* non-crystalline InGaZnO4, Ga atom (bonded to 4 O; 2.45 Å from the defect) at interstitial H (charge +1; as a hydroxyl; nearest metals Ga at 2.4 Å, Ga at 2.5 Å, In at 2.5 Å, In at 2.6 Å and Zn at 3.3 Å): HSE06 on r2SCAN geometries (remark: such values missed their lab check; a learned potential made the glass; the sign means little, as η is near 1) ⁷¹Ga quadrupole coupling C_Q (eQV_zz/h) 16.2 MHz